Simulation summary

We ran r2SCANh on HfGeTa2O8 in Pmm2 and found that its computed electronic band gap is 1.8 eV.